Compound  Space group  System  measured  Functional  Remark  Result
Mg4Sr3ON4  P2/m, no. 10  -  -  DD-r2SCANH with spin-orbit coupling  -  calculated energy band gap 3.5 eV
Ir7Mn3Si6  R-3m, no. 166  elements: metals  -  DFT (r2SCAN)  -  minimum swap energy ΔE_swap over pairs of unlike atoms 0.14 eV
Ba8Sr7Pb(O2)16  P1  -  -  DFT (r2SCAN)  -  ρ_calc 5.31 g/cm3; energy relative to competing phases 51 meV per atom; cohesive energy 4.54 eV atom⁻¹
Ga2In12MnMgLiAs16  Fmm2, no. 42  (101) facet  -  r2SCAN+rVV10  -  specific surface energy 0.8 J/m2
K2Si2H7  R3, no. 146  -  -  DFT (r2SCAN)  -  total magnetic moment per atom 0.0 μB per atom
Hf4Mg3N8  R-3m, no. 166  -  -  DFT (r2SCAN)  the magnetic order is undecided  total magnetic moment per atom 0.0 μB per atom
Al2Ru2SrB  P4/mmm, no. 123  -  -  DFT (r2SCAN)  -  modulus of rigidity (G) 85 GPa; Young's modulus 204 GPa
Cu2NiLa6Ge3  P21/m, no. 11  (001) facet  -  DFT (r2SCAN)  -  molecular N2 adsorption energy (DFT, r2SCAN) -3.05 eV
TaTi3O3N  Amm2, no. 38  (210) facet  -  DFT (r2SCAN)  -  specific surface energy 2.0 J/m2
KPt4CdB2  I-42m  (001) surface, sites: 1  -  the study of adsorption in the RPA (on RPBE's orbitals and r2SCAN's structures)  -  adsorption energy of CO in the random phase approximation -0.57 eV
tetragonal thallium indium selenide  I4/mcm, no. 140  (100) facet  -  DFT (r2SCAN)  -  specific surface energy 0.2 J/m2
AgNa2Sb  Cmcm, no. 63  (100) facet  -  r2SCAN+rVV10  -  specific surface energy 0.4 J/m2
Bi2Mg2Ba  I4/mmm, no. 139  -  Bi2Mg2Ba (Al2CaSi2 type, P-3m1): density = 5.95 g/cm³ (X-ray density)  r2SCAN+rVV10  -  ρ_calc 6.26 g/cm3; energy relative to competing phases 21 meV per atom; cohesive energy 2.96 eV atom⁻¹
Ag14Sb12O37  P3, no. 143  -  -  DFT (r2SCAN)  -  formation energy -1.1 eV atom⁻¹
Sc3K3Te2Se4  P-3m1, no. 164  -  -  r2SCAN+rVV10  -  modulus of rigidity (G) 27 GPa; Young's modulus 67 GPa
InCdAsTe  Pmn21, no. 31  (010) facet  -  DFT (r2SCAN)  -  specific surface energy 0.3 J/m2